An In atom (bonded to 5 O at 2.07 to 2.24 Å) in InGaZnO4 (amorphous, low density, 5.24 g/cm³) (quenched structure 7, no defects) was studied in LAK on r²SCAN geometries (remark: such values missed their lab check, which had only other elements; a learned potential made the glass), where its quadrupole coupling constant C_Q of ¹¹⁵In equals 200 MHz.